First-principles data

## pyrochlore Ti₂Y₂O₇
DFT-PBEsol results
formation energy: -3.44 eV/atom
measured: formation enthalpy -3874 kJ/mol, or -3.65 eV/atom (298 K)